First-principles data

GLLB-SC run on NaH3Se2O6 [P21/c, #14], single point on the r2SCAN geometry finished: calculated band gap = 6.92 eV; vs expt.: optical gap = 4.9 eV (single crystal, 298 K, approximate value, optical absorption edge)